Calculated properties

Task: estimate the HSE06 (partly with r2SCAN force constants) + T-matrix and Boltzmann transport result for Zn-site Al in ZnTe (zinc telluride) (charge state +1, free-carrier scattering neglected, defect concentration 1 × 10²⁰ cm⁻³) (remark: the same calculation in r2SCAN missed its lab check on dopants that give free carriers; the defect's scattering is probably a little low).
Answer: 300 K lattice thermal conductivity with phonon MFPs boundary-limited to 20 nm 2.70 W m⁻¹ K⁻¹, 300 K lattice thermal conductivity with phonon MFPs boundary-limited to 100 nm 5.69 W m⁻¹ K⁻¹ and 300 K lattice thermal conductivity with phonon MFPs boundary-limited to 1000 nm 11.3 W m⁻¹ K⁻¹